r2SCAN run on Ca3Co4Si4 (I-43m) finished: theoretical density = 4.37 g/cm^3, energy above the convex hull of competing phases = 8 meV/atom, atomization energy per atom = 4.49 eV/atom, DOS at the Fermi level = 0.64 per eV per atom
r2SCAN run on TbScAgGa3 (P3m1, no. 156) finished: theoretical density = 7.35 g/cm^3, energy above the convex hull of competing phases = 18 meV/atom, DOS at the Fermi level = 0.21 per eV per atom
r²SCAN+rVV10 run on Bi3ScSe6 (R-3, no. 148) finished: theoretical density = 6.43 g/cm^3, energy above the convex hull of competing phases = 86 meV/atom, atomization energy per atom = 3.53 eV/atom
r2SCAN run on TaNbReB4 (Imm2) finished: theoretical density = 11.83 g/cm^3, energy above the convex hull of competing phases = 274 meV/atom, atomization energy per atom = 7.10 eV/atom, DOS at the Fermi level = 0.35 per eV per atom
r²SCAN+rVV10 run on Ti2NiB2 (Cmmm, no. 65) finished: theoretical density = 5.62 g/cm^3, energy above the convex hull of competing phases = 25 meV/atom, atomization energy per atom = 6.28 eV/atom, DOS at the Fermi level = 0.54 per eV per atom
r2SCAN run on CuBeGaSe3 (C222_1, no. 20) finished: theoretical density = 5.19 g/cm^3, energy above the convex hull of competing phases = 25 meV/atom, atomization energy per atom = 3.69 eV/atom
HSE06 run on La2SnO (P4/nmm, no. 129) finished: theoretical density = 5.61 g/cm^3, energy above the convex hull of competing phases = 143 meV/atom
r²SCAN+rVV10 run on Nb3SbTe3 (P63/m) finished: theoretical density = 7.22 g/cm^3, energy above the convex hull of competing phases = 7 meV/atom, atomization energy per atom = 4.84 eV/atom, DOS at the Fermi level = 0.32 per eV per atom